orthorhombic Rh5Ti (Cmmm, No. 65), under 5 GPa pressure; WC; density of states within about 0.2 eV of the Fermi level: 1.064 states/eV per atom
Mo2Rh (Cmme); HSE06; density of states within about 0.2 eV of the Fermi level: 0.493 states/eV per atom
rhombohedral Ir (R-3m, No. 166); MS0; density of states within about 0.2 eV of the Fermi level: 0.972 states/eV per atom; mean Fermi velocity: 5.777 10⁵ m/s
tetragonal ordered Sr0.5Ca0.5Si2 (I-4m2, No. 119); r2SCAN; density of states within about 0.2 eV of the Fermi level: 0.271 states/eV per atom; Drude plasma energy (mean over directions): 3.877 eV; Drude plasma energy (in the basal plane): 4.248 eV; Drude plasma energy (along c): 3.003 eV; resistivity times mean free path, ρλ (mean over directions): 23.14 10⁻¹⁶ Ω m²; resistivity times mean free path, ρλ (in the basal plane): 19.88 10⁻¹⁶ Ω m²
tetragonal IrLaSb (I41md, No. 109); r²SCAN+rVV10+SOC; density of states within about 0.2 eV of the Fermi level: 0.455 states/eV per atom
rhombohedral Co3GaSc2 (R-3m, No. 166), under uniaxial strain of +1% in the [1-100] direction, other dimensions fixed; optB88-vdW; density of states within about 0.2 eV of the Fermi level: 1.167 states/eV per atom
cubic AgSr (Pm-3m, No. 221); LDA; density of states within about 0.2 eV of the Fermi level: 0.744 states/eV per atom; mean Fermi velocity: 6.349 10⁵ m/s
cubic GaPtW6 (Pm-3, No. 200); LDA (remark: doubtful); density of states within about 0.2 eV of the Fermi level: 0.462 states/eV per atom
tetragonal CuMg4Rh (I422, No. 97), [110]–[001] shear strain: +4.5%; r2SCAN; density of states within about 0.2 eV of the Fermi level: 0.235 states/eV per atom; energy relative to the unstrained cell: 4.280 meV/atom; shear stress: 1.685 GPa
rhombohedral AlCo3Sc2 (R-3m, No. 166); r2SCAN; density of states within about 0.2 eV of the Fermi level: 1.092 states/eV per atom
trigonal C3NbSiW (P3m1, No. 156); r²SCAN+SOC; density of states within about 0.2 eV of the Fermi level: 0.402 states/eV per atom
orthorhombic Ga3TiV2 (Cmmm, No. 65), uniaxially strained by -2.4% along [010]; HSE06; density of states within about 0.2 eV of the Fermi level: 0.307 states/eV per atom; energy relative to the unstrained cell: 3.154 meV/atom; uniaxial stress, positive in tension: -2.882 GPa
Cs2Ni4Se3S (Amm2); GAM; density of states within about 0.2 eV of the Fermi level: 1.160 states/eV per atom
hexagonal InScZr (P63/mmc, No. 194); PBEsol; density of states within about 0.2 eV of the Fermi level: 1.391 states/eV per atom; shear modulus (Hill average): 45.32 GPa; Young's modulus (Hill average): 116.3 GPa; elastic constant C11: 149.8 GPa; elastic constant C12: 78.28 GPa; elastic constant C13: 47.57 GPa
LaCu4Ga (Cmmm); vdW-DF2; density of states within about 0.2 eV of the Fermi level: 0.469 states/eV per atom
2H-NbS2, (0001) plane strained biaxially by +2.4%; rVV10; density of states within about 0.2 eV of the Fermi level: 1.063 states/eV per atom; energy relative to the unstrained cell: 15.55 meV/atom; mean in-plane stress, positive in tension: 4.949 GPa